First-principles data

## MgCl2(10-14), reaction Mg(CNCH3)* + CNCH3(g) → Mg(CNCH3)2* at a top Mg atom (originally bonded to 5 Cl), 1.56 nm² cell
r2SCAN+rVV10 results
remark: not checked against measurements; a state may be metastable
reaction energy of the ligand's uptake: -0.53 eV

## pristine (110) surface of rutile TiO2, ordered monolayer of the sulfonic acid C8H18O3S (R-SO3H → RSO3* + H*, R = octyl, H* on a surface anion), grafting density 5.23 molecules/nm², 2 per simulation cell
rev-vdW-DF2 results
remark: this kind of calculation missed its lab check; sensitive to the slab's thickness; such changes were mostly too negative; not every molecule is bonded to the surface; protons moved, so the layer isn't quite the equation's product
change in work function on coating (the step in the vacuum level, with no band bending): -0.95 eV

## reaction AlH3(N(CH3)3)* → AlH3* + N(CH3)3* on Al-terminated RuAl(100) precovered with 13.0 F per nm², supercell area of 1.07 nm²
rev-vdW-DF2 results
remark: this method missed its lab check on clean surfaces' barriers; the surface itself rearranges; the layer rearranges into a higher form than its reference, and a lower one may exist; only an estimate, as no saddle converged
energy of the transition state relative to the gas-phase reactant: -0.67 eV
energy of the transition state less that on the clean surface, both relative to the gas: 0.68 eV

## O vacancy with 2 added H atoms near the amorphous Al2O3/amorphous SiO2 interface, z = 2.6 Å into amorphous Al2O3, with z = 0 at interface 1
r²SCAN results
remark: one site in one model; the passivant doesn't stay bonded at the defect; includes a wider rearrangement of the stack; not checked against measurements
binding energy (positive if bound) relative to 2 free H atoms (Fermi level at mid-gap of amorphous Al2O3): 5.61 eV

## planar-constrained hexagonal h-ZnO with 25% of the cations replaced by Ca, εxx = εyy = +3% referred to the wurtzite phase's (0001) plane, one SQS realization, Zn36Ca12O48
LDA results
remark: not checked against measurements
energy relative to the wurtzite film: 71.1 meV per formula unit

## CH3CHCH2 adsorbed on Rh(100)
optB88-vdW//rev-vdW-DF2 results
remark: the same calculation in rev-vdW-DF2 missed its lab check on binding energies
harmonic free energy of adsorption at 10 Pa (200 °C): -0.17 eV
harmonic free energy of adsorption at 10 Pa (300 °C): 0.09 eV
harmonic free energy of adsorption at 10 Pa (400 °C): 0.34 eV

## amorphous indium gallium oxide with an atomic In:Ga ratio of 1:2, In atom (neighbours O at 2.03, 2.14, 2.16, 2.16, 2.20 and 2.34 Å; nearest metal Ga at 2.99 Å; 3.33 Å from the defect) at interstitial H (charge +1; as a hydroxyl; nearest metals Ga at 2.6 Å, Ga at 2.6 Å, Ga at 2.7 Å, Ga at 3.1 Å and In at 3.3 Å)
r²SCAN results
remark: not checked against measurements; a learned potential made the glass; includes a lasting rearrangement of the glass; without the cell's charged background, about 0.2 eV higher per unit of positive charge; with the core hole its sign may differ
initial-state In 1s binding-energy shift (relative to its element's mean in the defect-free film): -0.27 eV
initial-state In 1s binding-energy shift (relative to the same atom without the defect): 0.31 eV

## step ZrBr4* + SiI3* → ZrBr3* + SiBrI3* on the Si-terminated (021) facet of ZrSi2 (axes c < a < b)
RPBE//rev-vdW-DF2 results
remark: only an estimate, as no saddle converged; the top lies below the separated reactants or products
activation barrier from the separately adsorbed reactants: 0.39 eV

## alpha-quartz SiO2 in P3221, Ge_Si–Zr_Si, charge -1, spin 1/2, about C1 symmetry, nucleus: Ge with 4 O at 1.80 to 1.95 Å, part of the defect and with the most spin
HSE06 results
remark: a lower, rearranged state exists; the isotropic part lacks core polarization
isotropic ⁷³Ge hyperfine coupling a: -786 MHz
axial ⁷³Ge hyperfine coupling b (A∥ = a + 2b): -16.8 MHz

## SiH2ClF + HF → SiH2F2 + HCl (gas-phase protonolysis)
PBE0-D3(BJ)//ωB97X-D3(BJ) results
remark: the same calculation in ωB97M-V missed its lab check on activation energies
activation enthalpy at 298 K (from separated reactants, singlet path): 85.8 kJ/mol

## interstitial H near the SiO2/Al0.25Ga0.75N interfaces on both polar faces, 1.0 Å into the amorphous SiO2 from interface 1, the metal face, (0001), of Al0.25Ga0.75N against SiO2, bonded to 1 O at charge +1, bonded to 1 Ga at charge -1, Fermi level at the VBM of Al0.25Ga0.75N, against H2 molecules
HISS results
remark: one site in one model; not checked against measurements
formation energy (charge +1): -3.44 eV
formation energy (charge -1): 3.05 eV

## beta-Si3N4, Mg_Si–P_Si, charge 0, spin 1/2, about C1 symmetry, nucleus: N with 1 P at 1.69 Å and 2 Si at 1.78 Å, 2.9 Å from the atom with the most spin
HSE06 results
isotropic ¹⁴N hyperfine coupling a: 3.06 MHz
axial ¹⁴N hyperfine coupling b (A∥ = a + 2b): 2.53 MHz
quadrupole coupling eQVzz/h of ¹⁴N: -2.67 MHz
field-gradient asymmetry η: 0.73
net spin on the atom (in its Voronoi cell): 0.041 electrons
net s spin on the atom (in its PAW sphere): 0.002 electrons

## amorphous indium zinc oxide with an atomic In:Zn ratio of 1:5, O atom (bonded to 1 In and 2 Zn; 3.53 Å from the defect) at an O vacancy (charge +2; the missing O was bonded to 1 In and 3 Zn; nearest metals Zn at 1.7 Å, Zn at 1.9 Å, Zn at 2.5 Å, In at 2.7 Å and Zn at 3.3 Å)
r²SCAN results
remark: not checked against measurements; a learned potential made the glass; includes a lasting rearrangement of the glass; without the cell's charged background, about 0.2 eV higher per unit of positive charge; with the core hole its sign may differ
initial-state O 1s binding-energy shift (relative to its element's mean in the defect-free film): -0.13 eV
initial-state O 1s binding-energy shift (relative to the same atom without the defect): -0.14 eV

## amorphous InGaZnO_x (In/Ga/Zn molar ratio 1/1/4), O atom (bonded to 1 In and 2 Zn; 2.88 Å from the defect) at an O vacancy holding one H (charge -1; as H on metal; the missing O was bonded to 1 Ga and 2 Zn; nearest metals Zn at 1.4 Å, Ga at 1.8 Å, Zn at 2.0 Å, Zn at 3.4 Å and In at 3.6 Å)
HSE06 on r2SCAN geometries results
remark: such values missed their lab check; a learned potential made the glass; it may ionize in a larger cell; metals trap two of the electrons, and in HSE06 such forms are almost never as stable as charge +1
quadrupole coupling C_Q of ¹⁷O: 5.12 MHz

## amorphous indium gallium oxide with an atomic In:Ga ratio of 2:1, In atom (bonded to 5 O; 2.64 Å from the defect) at interstitial H (charge +1; as a hydroxyl; nearest metals In at 2.6 Å, In at 2.8 Å, In at 2.8 Å, Ga at 3.3 Å and In at 3.6 Å)
LAK on r2SCAN geometries results
remark: such values missed their lab check, which had only other elements; a learned potential made the glass
quadrupole coupling C_Q of ¹¹⁵In: 220 MHz

## single interstitial Ge atom in a-SiOCN:H with 11% H, charge state q = +1, lowest-energy site per supercell, averaged over supercells
r²SCAN results
remark: the glass is a bond-switching model
Bader charge of Ge: 0.70 e
net spin moment: 1 μB